First-principles data

- K₃Ce₂MgS₆ (C2/m): r2SCAN+rVV10 magnetic moment 0.0 Bohr magnetons per atom
- GdCu4Ag (F-43m): DFT-r2SCAN magnetic moment 0.0 Bohr magnetons per atom